Simulation summary

## interstitial O at the (112)[1-10] symmetric tilt grain boundary in C11b MoSi2, 1.22 solute atoms per nm²
LAK + Landauer transport results
remark: the same calculation in r2SCAN missed its lab check on pure metals' clean boundaries; may not be converged; sensitive to the cell, as the crystal has few channels
added area-specific resistance vs. the undoped boundary: -3.7 fΩ m²
areal resistance: 12.6 fΩ m²
R̄: 59.5 %
Landauer conductance per unit area: 0.04708 ×10¹⁵ S/m²

## AlBr2Cl(ads) → AlBr2(ads) + Cl(ads) on Al-terminated D023-ZrAl3(110)
rev-vdW-DF2 results
remark: this method missed its lab check
activation energy (E_a) relative to the adsorbed reactant state: 0.10 eV
transition-state energy relative to the gas-phase reactant: -2.23 eV

## B2Nb in P6/mmm, no. 191, indium dopant on a niobium site
optB86b-vdW on r2SCAN geometries results
remark: not checked against measurements
defect formation energy of dissolved In, chemical potentials fixed by bulk In and bulk Nb: 5.44 eV

## amorphous In-Ga-Zn oxide (In:Ga:Zn = 2:1:3), Zn atom (bonded to 4 O; 2.49 Å from the defect) at interstitial H (charge +1; as a hydroxyl; nearest metals Zn at 2.2 Å, Zn at 2.4 Å, Zn at 2.4 Å, Zn at 2.5 Å and Zn at 3.2 Å)
HSE06 on r2SCAN geometries results
remark: such values missed their lab check; a learned potential made the glass; includes a lasting rearrangement of the glass
⁶⁷Zn quadrupole coupling constant (C_Q): -19.1 MHz

## gaseous SiClI, name: chloroiodosilylene
binary-encounter-Bethe (BEB) theory on G0W0 levels//ωB97X-D3(BJ) results
remark: this method missed its lab check
σ_max (total electron-impact ionization): 12.6 Å²

## gaseous CHFI2, name: fluorodiiodomethane
binary-encounter-Bethe (BEB) theory on G0W0 levels//ωB97X-D3(BJ) results
remark: not checked against measurements
total electron-impact ionization cross section at 70 eV: 13.6 Å²
total electron-impact ionization cross section at 100 eV: 12.8 Å²
total electron-impact ionization cross section at 200 eV: 9.79 Å²
total electron-impact ionization cross section at 500 eV: 5.61 Å²
total electron-impact ionization cross section at 1000 eV: 3.37 Å²

## Al2O3(0001) (α phase, clean surface), ordered monolayer of the phosphonic acid C7H9O3P (R-PO(OH)2 → RPO3H* + H*, R = benzyl, H* on a surface anion)
rev-vdW-DF2 results
remark: this kind of calculation missed its lab check; at one density or more, protons moved, so the layer isn't quite the equation's product; at one density or more, the molecules pull a cation off the surface, and may etch it; at one density or more, includes a rearrangement of the surface
grafting density σ with minimum energy per molecule (σ = 2.56, 3.41 or 5.11): 2.56 molecules/nm²

## CN4Si2 in Aea2, no. 41, iridium dopant on a silicon site
HSE06 results
remark: spin-orbit coupling matters here, and is left out; less sure for a partly filled d or f shell; the carriers may be the host's own; a charge may not be stable; the host's gap may be too narrow
E(2-/3-) - E_VBM: 4.73 eV
E_CBM - E(2-/3-): 1.05 eV
E(3-/4-) - E_VBM: 5.41 eV
E_CBM - E(3-/4-): 0.37 eV

## substitutional Zr replacing one N atom at a depth of 4.3 Å beneath the TiN(100) surface, Zr relaxes off the site
BEEF-vdW on rescaled rev-vdW-DF2 geometries results
remark: the same calculation in rev-vdW-DF2 missed its lab check on pure metals
E_subst(Zr_N) relative to Zr(s) and NH3(g) − 3/2 H2: 10.63 eV

## SiO2(101) (α-cristobalite, 4.9 single silanols/nm²), band of the O-H stretch of OH bonded to Hf (the 3rd highest in wavenumber of 3 such; one mode per cell) at the reacting site before the step Hf-O-H* + AlMe3 → Hf-O-AlMe2* + CH4 (earlier: HfCl4 binds at O-H and loses Cl as HCl, then H2O replaces the grafted group's Cl with OH, releasing HCl (three times)), 1.6 nm² cell
PBEsol results
remark: such values missed their lab check in r2SCAN+rVV10
harmonic frequency ω: 3709 cm⁻¹

## intermediate in the aqueous cleavage of the Si-F bond of Si(OH)3-F by OH⁻, 6 further explicit waters, etchant at 1 mol/L, associative path; at this point: adduct
ωB97M-V/SMD//B3LYP-D4 results
WBI of the Si–F bond to the leaving group: 0.48
q_IAO(central Si): 1.90 e
leaving F atom charge (IAO): -0.67 e

## the gas-phase dissociative electron attachment e⁻ + GeEt2Cl2 → GeEt2Cl + Cl⁻
CCSD(T)//ωB97X-D3(BJ) results
remark: not checked against measurements
thermodynamic threshold energy at 0 K: 0.80 eV

## polar orthorhombic (Pca21) HfO2 with La on 6.25% of the cation sites and V on 6.25% of the cation sites, stress-free, one quasi-random Hf28La2V2O64 cell, uniform polarization reversal with oxygen crossing the cation planes, through Pbcm
r2SCAN results
remark: the same calculation in r2SCAN+rVV10 missed its lab check; real films switch at far lower fields
intrinsic switching field from the maximum slope of the energy path, forward: 15.2 MV/cm
homogeneous-switching coercive field from the path's steepest slope, backward: 10.4 MV/cm

## rutile O2Sn in P4_2/mnm, no. 136, complex formed by a niobium dopant on a tin site and a zinc dopant on a tin site, charge 0, spin 1/2, about Cs symmetry
r2SCAN on HSE06 geometries results
total spin population on the Nb atoms: 0.00 electrons
total spin population on the O atoms: 1.03 electrons
total spin population on the Sn atoms: -0.02 electrons
total spin population on the Zn atoms: -0.01 electrons

## free-standing SnO2(110) thin film (rutile, P42/mnm, 6 cation layers), 2×1 cell, bare, doped with 2 Al for Sn and 1 O vacancy per 43 Å² cell, dopants in the outermost cation layer
r2SCAN+rVV10 results
remark: this method missed its lab check
dopant site energy relative to the mid-film position (negative = more stable): -0.313 eV per Al

## cubic Sc2O3 in Ia-3, Na on Sc's site, on the 8a site with 6 O neighbours at a mean 2.12 Å
r2SCAN with HSE06 band edges results
remark: the carriers may be the host's own; a charge may not be stable; a further charge may be stable
most positive stable charge state: 2 e

## protonolysis reaction Ta(CH3)3(OH)Cl(g) + H2O(g) → Ta(CH3)3(OH)2(g) + HCl(g)
CCSD(T)//ωB97X-D3(BJ) results
remark: the same calculation in ωB97M-V missed its lab check on activation energies; its basis overbinds saddles with such heavy atoms, so the barrier is probably too low
ΔH‡ (298 K, singlet path, vs. separated reactants): 32.8 kJ mol⁻¹

## SiCl2N(C(CH3)(NCH3))(CH3) adsorbed on Co/Si-terminated CoSi2(110)
rev-vdW-DF2 results
C–C bond length in the adsorbate: 1.51 Å
N–Si bond length in the adsorbate: 1.93 Å
Si–Cl bond length in the adsorbate: 2.11 Å

## gaseous NHBr2, name: dibromoamine
binary-encounter-Bethe (BEB) theory on G0W0 levels//ωB97X-D3(BJ) results
remark: not checked against measurements
ionization rate constant K_iz for Maxwellian electrons at T_e = 2 eV: 3.3e-16 m³/s
ionization rate constant K_iz for Maxwellian electrons at T_e = 3 eV: 2.7e-15 m³/s
ionization rate constant K_iz for Maxwellian electrons at T_e = 5 eV: 1.7e-14 m³/s
ionization rate constant K_iz for Maxwellian electrons at T_e = 10 eV: 8.3e-14 m³/s

## β-phase Si3N4(0001), clean and reconstructed, one impact of a neutral 25 eV O atom, incident along the normal, aimed at a point 0.1 Å from the highest Si atom, on a line that passes 0.10 Å from Si 0.6 Å below the top and 1.66 Å from N at the top, slab at 0 K
r2SCAN+rVV10 on r2SCAN geometries results
remark: not checked against measurements; one trajectory, not a mean
energy of the relaxed post-impact slab and all outgoing species at rest, relative to the initial slab plus the isolated projectile: 3.57 eV

## Si on an Al site at the metastable structure of the coincident-site interface of θ-CuAl2(001) (Al termination) with WC-type TaN(0001) (Ta termination), one solute atom per 1.08 nm², matched at 3:15 surface cells, rotated by 15°, TaN strained by 0.1% and -3.7%
PBEsol results
remark: the same calculation in r2SCAN missed its lab check; an idealized interface, with no sites tried inside the TaN; the clean interface may be only metastable; the fracture surfaces are metastable; the conductor would break within itself first
Rice-Wang change in cleavage work per impurity atom (negative when embrittling), impurity left on the CuAl2 side of the cleaved interface: -0.26 eV

## α-AlF3(01-12) with one added AlF3 unit, ligand transfer F* + NbCl5 → Cl* + NbFCl4, which hands Cl to the added Al atom (originally bonded to 5 F), 1.92 nm² cell
ωB97M-V//r2SCAN+rVV10 results
remark: not checked against measurements
energy of the deepest well located, relative to the separated reactants: -1.95 eV
reaction energy from the most strongly bound state found to the separated products: 1.95 eV

## clean Rh(111), surface Rh atom (bonded to H and 9 Rh, and to S of the adsorbate; 0.1 Å above the adsorbate-free surface's top heavy atom) beside reacted MeSH (split into CH3S (on Rh) and H (on Rh)), coverage 1.01 per nm²
r2SCAN ΔSCF on r2SCAN+rVV10 geometries results
remark: its lab check passed, but had no case like this; other products may be lower
Rh 3d5/2 BE (vs. E_F, one-point calibration to experiment): 307.11 eV
ΔE_B(Rh 3d5/2) relative to the substrate line: -0.11 eV
initial-state part of BE(Rh 3d5/2) − BE(substrate Rh 3d5/2): -0.31 eV
Rh 3d5/2 final-state shift vs. the substrate line: 0.20 eV

## rupture of the silicon-silicon bond of SiH2-SiH2 by the aqueous OH⁻ anion in the SiH2(SiH2)4 ring used to model amorphous silicon, 3 further explicit waters, etchant at 1 mol/L, associative path
DLPNO-CCSD(T)/CBS//B3LYP-D4 plus ωB97M-V/SMD solvation results
remark: this method missed its lab check
reactant-complex free energy at 25 °C, referenced to the free reactants: 36.6 kJ mol⁻¹
G(TS1) − G(separated reactants) for Si–O formation at 25 °C: 51.0 kJ mol⁻¹
Gibbs energy change from the separated reactants to the first intermediate (adduct) at 25 °C: 31.6 kJ mol⁻¹
ΔG(TS2, Si–Si cleavage) vs. separated reactants at 25 °C: 57.8 kJ mol⁻¹
Gibbs energy of the 2nd intermediate with respect to the infinitely separated reactants at 25 °C (bond ruptured, new group attached to the centre): 20.8 kJ mol⁻¹
Gibbs free energy change at 25 °C from the isolated reactants to the third transition state (transfer of hydrogen): 29.3 kJ mol⁻¹

## amorphous multicomponent oxide with In, Ga and Zn cations in a mole ratio of 1:2:1, O atom (bonded to 3 Ga; 3.28 Å from the defect) at an O vacancy holding one H (charge +1; as H on metal; the missing O was bonded to 2 Ga and 1 Zn; nearest metals Ga at 1.7 Å, Zn at 2.2 Å, Ga at 2.9 Å, Ga at 3.0 Å and Zn at 3.3 Å)
r2SCAN results
remark: such values missed their lab check; a learned potential made the glass; includes a lasting rearrangement of the glass
¹⁷O quadrupolar coupling constant C_Q: 4.02 MHz
quadrupolar asymmetry: 0.42

## Si(100)-(2×1):H (one H per dimer atom), reaction Si-H* + Al(OMe)3 → Si-Al(OMe)2* + MeOH (ligand exchange on a hydrogen-ended surface), 1.18 nm² cell
transition-state theory on rev-vdW-DF2//r2SCAN+rVV10 results
remark: not checked against measurements; the products lie above the transition state
lg(k/s⁻¹) for passage over the barrier from the adsorbed state at 100 °C: 2.2
lg(k/s⁻¹) for passage over the barrier from the adsorbed state at 200 °C: 4.5
lg(k/s⁻¹) for passage over the barrier from the adsorbed state at 300 °C: 6.0
lg(k/s⁻¹) for passage over the barrier from the adsorbed state at 400 °C: 7.1

## surface step SiICH3* → CH3* + SiI* on silicon/titanium-terminated C54-TiSi2(131), cell axes a < b < c
harmonic transition-state theory on rev-vdW-DF2 results
remark: this method missed its lab check on barriers
log10(k_f/s⁻¹) at 200 °C: -1.0
log10(k_f/s⁻¹) at 300 °C: 1.4
log10(k_f/s⁻¹) at 400 °C: 3.1
log10 of the reverse rate coefficient in s⁻¹ per surface site at 300 °C, for unit coverages of the reacting species: -1.1

## HCN adsorbed on Al/Ir-terminated IrAl(110) precovered with 15.6 Al per nm², 1.02 nm² cell
rev-vdW-DF2 results
work function change upon adsorption, ΔΦ: -0.39 eV
highest-frequency harmonic mode of the adsorbate: 3026 cm⁻¹

## amorphous In-Ga oxide (In:Ga = 3:1), O atom (neighbours Ga at 1.86 Å (which has 5 O), Ga at 1.92 Å (5 O), In at 2.24 Å (5 O)), defect-free, quenched sample 6, 1 eV broadening, energy scale calibrated to ZnO's measured peak
r2SCAN with half a core hole results
remark: such values missed their lab check; a learned potential made the glass
oxygen K-edge photoabsorption onset (defined by σ reaching 0.25 Mb): 532.09 eV
O K-edge XAS intensity-weighted average energy (IWAE, 528–548 eV): 539.17 eV
position of the 1st of 2 absorption peaks at the O K edge: 535.2 eV
position of the 2nd of 2 oxygen K-edge absorption peaks: 542.5 eV

## TaCl5/GaAs(110) adsorption system with a bare substrate, coverage 0.74 per nm², intact
rev-vdW-DF2//r2SCAN+rVV10 results
remark: the same calculation in r2SCAN+rVV10 missed its lab check
E_slab+ads − E_slab − E_ads,free: -1.30 eV

## hydroxylated m-HfO2(001) slab carrying 7.6 bridging OH groups per square nanometre, reaction O-H* + O-ZnEt* → (O)2Zn* + C2H6 (later ligand exchange; following O-H* + ZnEt2 → O-ZnEt* + C2H6; the grafted Zn is bonded to two O and one OH of the surface), 1.06 nm² cell
transition-state theory on HSE06-D3(BJ)//r2SCAN+rVV10 results
remark: r2SCAN+rVV10 missed its lab check on barriers
log10 of the barrier-crossing rate constant (k in s⁻¹) at 100 °C: -9.9
log10 of the barrier-crossing rate constant (k in s⁻¹) at 200 °C: -5.1
log10 of the barrier-crossing rate constant (k in s⁻¹) at 300 °C: -2.0
log10 of the barrier-crossing rate constant (k in s⁻¹) at 400 °C: 0.2

## amorphous In-Ga oxide (In:Ga = 2:1), In atom (bonded to 5 O; 3.02 Å from the defect) at two interstitial H from a split H2 (charge 0; as one H on metal and a hydroxyl; the metals nearest to either H are In at 1.7 Å, Ga at 2.5 Å, In at 2.7 Å, In at 2.8 Å and In at 3.0 Å)
LAK on r2SCAN geometries results
remark: such values missed their lab check, which had only other elements; a learned potential made the glass
nuclear quadrupole interaction constant C_Q(¹¹⁵In): 306 MHz